Calculated properties

| Formula | Space group | Case | Functional | Result |
|---|---|---|---|---|
| NiSi | Pnma | Br trapped at a vacancy of Ni, Br next to 5 Ni and 3 Si, one Si atom moved from its own site to a site of Ni | DFT-r2SCAN | shortest Br-Ni distance 2.32 Å; shortest Br-Si distance 2.76 Å; distance of Br from the nearest ideal Si site (a vacated one) 0.21 Å |
| Ni2Si | Pnma | interstitial Br, another low site, Br takes a site of Si and pushes that atom out, Br next to 10 Ni and 1 Si, one Si atom moved from its own site to a site of Ni, host Ni displaced off the lattice sites, 0.19 Å from the nearest ideal Si site | DFT-r2SCAN | shortest Br-Ni distance 2.26 Å; shortest Br-Si distance 2.93 Å |